Calculated properties

Sr$_2$Pd$_4$P$_3$ (I$\bar{4}$m2)
functional: PBEsol
remark: without LO-TO splitting
top optical phonon: 357 cm-1